First-principles data

LaSc3As4Se4 [Pm, No. 6] by hybrid DFT (HSE06) => calculated Eg^dir 0.904 eV
double perovskite MgLa2GeO6, -3% biaxial strain in the (0001) plane, other dimensions held by mBJ => calculated Eg^dir 4.696 eV
C13H10N4O5 [C2, No. 5], at 0.5 GPa by r²SCAN+D3(BJ)-ATM => calculated Eg^dir 2.083 eV
La2TaNbN4O2 [Pm], on the lattice of Y2TaNbN4O2 by B3LYP => calculated Eg^dir 3.640 eV
LiH2OCl [Pmma, No. 51] by DD-PBE0 => calculated Eg^dir 8.896 eV
Al2B2P3As [P3m1, No. 156] by hybrid DFT (HSE06) => calculated Eg^dir 0.995 eV, Hill-averaged shear modulus GH 69.64 GPa, VRH Young's modulus 172.0 GPa, C11 202.6 GPa, C12 47.42 GPa, C13 44.91 GPa
ordered In0.5Al0.5Sb [R3m, No. 160], -2% biaxial strain in the (0001) plane by hybrid DFT (HSE06) => calculated Eg^dir 1.026 eV
Ba3W2O9 [R-3m] by hybrid DFT (HSE06) => calculated Eg^dir 4.175 eV, Hill-averaged shear modulus GH 58.00 GPa, VRH Young's modulus 146.9 GPa, C11 217.7 GPa, C12 70.25 GPa, C13 56.24 GPa
LiVIrAl [F-43m, No. 216] by SCAN+rVV10 (remark: doubtful: the gap is so narrow that the bands may be crossed or inverted) => calculated Eg^dir 0.762 eV
Ag2NiGeSe4 [Pmn21, No. 31] by hybrid DFT (HSE06) (remark: doubtful: it relaxed to a cell whose proportions differ from the given one's by over 8%) => calculated Eg^dir 0.764 eV
LiSbO2 [P4/nmm] by r²SCAN+D3(BJ) => calculated Eg^dir 1.418 eV
Ge4Zn2O4Br3Cl [P1, No. 1], at 4 GPa by GW (G0W0@HSE06) => calculated Eg^dir 3.583 eV